Task: estimate the r²SCAN+D4 result for a C<sub>Se</sub> center (3-fold site) in laitakarite (Bi<sub>4</sub>Se<sub>3</sub>) (space group R-3m) (1 of 12 replaced).
Answer: total magnetic moment per cell 0.000 Bohr magnetons and largest local spin magnetic moment μ<sub>spin</sub> 0.000 Bohr magnetons